First-principles data

Compound; Symmetry; Theory; Width of the clear window above the lowest plasmon [eV]; Width of the hyperbolic range of photon energy [eV]; Chroma C*; Lightness L*; Redness a*; Yellowness b*
Ba2InO4; I4/mmm; r2SCAN+rVV10; 0.00; 0.00; 17; 41.5; 17; 2
YZr4N6; C2/m; r2SCAN meta-GGA; 0.65; 0.05; 10; 59; -6; -8
La3P2Te; C2/m; r2SCAN meta-GGA; 0.59; 0.00; 3; 62; -3; 1
half-Heusler MgPtSb; -; r2SCAN meta-GGA; 0.00; 0.00; 36; 55; 36; -4
CaY3Se4; Cmmm; r2SCAN+rVV10; 1.02; 0.00; 65; 67; 20; 62
Y4ZrN5; I4/m; r2SCAN meta-GGA; 0.82; 0.00; 20; 46; -7; -19
SrHf3N4; P63/mmc; r2SCAN meta-GGA; 0.42; 0.15; 70; 83; 6; 70
BiSc2O2; I4/mmm; r2SCAN meta-GGA; 0.00; 1.45; 6; 64; -6; 0.0
Ba3Ru2O9; R-3c; r2SCAN meta-GGA; 0.96; 0.48; 5; 58; -5; 0.0
La5S7; C2/m; r2SCAN meta-GGA; 1.05; 0.31; 4; 50; -1; -4
3R-tantalum disulphide; -; r2SCAN meta-GGA; 0.75; 0.68; 8; 55; 3; -7
Sr2BiO4; Pbam; r2SCAN meta-GGA; 1.16; 0.47; 6; 48; -5; -2